formula & symmetry & case & method & remark & result & expt. \\
\hline
Dy$_3$NpO$_8$ (dysprosium neptunium oxide) & I4/mmm, No. 139 & - & r²SCAN & - & bulk modulus 200 GPa & - \\
Zn$_2$SiSe$_4$ & I$\bar{4}$2m, No. 121 & - & HSE & - & magnetic moment 0.00 μB per atom & - \\
Sm4RhSn4 & Pnma & - & r²SCAN & 4f moments left out & magnetic moment 0.00 μB per atom & - \\
La$_2$AuSb$_4$ (lanthanum gold antimonide) & P$\bar{4}$m2, No. 115 & - & r²SCAN & - & density 7.79 g/cm³; energy above competing phases 24 meV/atom; cohesive energy 4.01 eV/atom; states at Fermi level 0.43 per eV per atom & - \\
Cu4CdZnGe2O8 & P1 & (110) surface & r²SCAN & may be polar & surface energy 0.67 J/m² & - \\
Al$_7$Ta$_{16}$NbO$_{48}$ (aluminum tantalum niobium oxide) & Cmmm, No. 65 & - & r²SCAN & - & shear modulus 120 GPa; Young's modulus 312 GPa & - \\
Mg$_2$Ni$_3$Ge (magnesium nickel germanide) & R$\bar{3}$m, No. 166 & $\mathrm{C_{i}}$ & r²SCAN & - & binding energy of one added C atom -2.36 eV; volume that one added C atom takes up 10.1 Å³; change of the cell's net moment with one C atom added 0.00 μB & - \\
BaAl$_2$HfO$_6$ (barium aluminum hafnium oxide) & P$\bar{1}$, No. 2 & (001) face, slab: large & the study of adsorption in HSE06 (starting from r2SCAN's structures) & - & adsorption energy of F by HSE06 2.40 eV & - \\
Li$_7$Sr$_4$CuSi$_4$O$_{16}$ & P$\bar{4}$, No. 81 & - & r²SCAN & - & density 3.85 g/cm³; energy above competing phases 29 meV/atom; cohesive energy 5.48 eV/atom & - \\
AsP & Pnnm & - & HSE06 with spin-orbit coupling & - & excess of the least direct gap over the band gap by HSE06 with spin-orbit coupling 0.07 eV; narrowing of HSE06's band gap by spin-orbit coupling 0.00 eV & - \\
Ba$_2$GaVN$_4$ (barium gallium vanadium nitride) & Cmc2$_1$, No. 36 & - & r²SCAN & - & density 5.61 g/cm³; energy above competing phases 48 meV/atom; cohesive energy 4.93 eV/atom & - \\
Ac$_4$SbAs$_2$N & I$\bar{4}$2d, No. 122 & - & r²SCAN & - & volume 31.9 Å³ per atom & - \\
1T-vanadium diselenide & - & - & r2SCAN+rVV10 & - & formation energy -0.85 eV per atom & - \\
kyanite (Al$_2$SiO$_5$) & P$\bar{1}$, No. 2 & - & r2SCAN+rVV10 & - & density 3.69 g/cm³; energy above competing phases -12 meV/atom; cohesive energy 6.58 eV/atom & density 3.67 g/cm³ (kyanite, Cr-bearing) \\
Mg$_{27}$Cd$_8$SnTe$_{36}$ (magnesium cadmium tin telluride) & Pm, No. 6 & (111) face & r²SCAN & may be polar & surface energy 0.45 J/m² & - \\
InAl$_2$Sb$_3$ (indium aluminum antimonide) & Cmc2$_1$, No. 36 & - & r2SCAN+rVV10 & - & density 4.80 g/cm³; energy above competing phases 7 meV/atom; cohesive energy 3.31 eV/atom & - \\
intermetallic CaPb$_3$(221) surface & Pm$\bar{3}$m, No. 221 & - & r²SCAN & - & work function 3.52 eV & - \\
Li$_2$GaAlO$_4$ (lithium gallium aluminum oxide) & R$\bar{3}$m, No. 166 & - & r²SCAN & - & magnetic moment 0.00 μB per atom & - \\
GaSi$_4$C$_4$N & C2, No. 5 & - & r²SCAN & - & volume 10.5 Å³ per atom & - \\
HfNi & Pnma & (310) surface, no spin & r²SCAN & - & surface energy 2.08 J/m² & - \\
B2 MgTl & Pm-3m & (211) surface & r²SCAN & - & surface energy 0.50 J/m² & - \\
AlSi$_2$C$_2$N(11$\bar{2}$0) surface & P3m1, No. 156 & - & r²SCAN & - & ionization energy 5.09 eV & - \\
LiNb$_8$O$_{10}$ (lithium niobium oxide) & Pmmm, No. 47 & - & r²SCAN & - & shear modulus 118 GPa; Young's modulus 303 GPa & - \\
AgAu$_2$TaTe$_4$ (silver gold tantalum telluride) & P$\bar{4}$2m, No. 111 & (001) face & r2SCAN+rVV10 & - & surface energy 0.42 J/m² & - \\
Na6SiO4(O2)2 & P21/m & - & r²SCAN & - & formation energy -1.61 eV per atom & - \\
Ti$_3$O$_3$N$_2$(110) surface & Cmcm, No. 63 & - & r²SCAN & - & ionization energy 6.29 eV & - \\
W$_3$MoC$_4$ (tungsten molybdenum carbide) & Imm2, No. 44 & - & r²SCAN & - & shear modulus 286 GPa; Young's modulus 690 GPa & - \\
HgV2O6 & C2/m & - & r2SCAN+rVV10 & - & shear modulus 37 GPa; Young's modulus 98 GPa & - \\
SrAu$_2$SnSe$_4$ (strontium gold tin selenide) & I222, No. 23 & - & rev-vdW-DF2 & - & density 6.82 g/cm³; energy above competing phases 53 meV/atom & - \\
Fe2GaV3O12 & Cmcm & (010) surface & r2SCAN+U & - & ionization energy 8.54 eV & - \\
RbAg2Se2 & P4/mmm & - & GGA-PBEsol & - & bulk modulus 31 GPa & - \\
ZrAlSi & Cmcm & - & r²SCAN & - & volume 17.5 Å³ per atom & - \\